scandium niobate (Pmn21, No. 31), -3% strain applied along the [001] axis; PET-OMat-S (machine-learned potential); E(ε) − E(0): 7.050 meV atom⁻¹; uniaxial stress σ (positive in tension): -6.235 GPa
HfTa2WC4 (R3m, No. 160); DFT (r2SCAN); volume: 11.2 Å³ per atom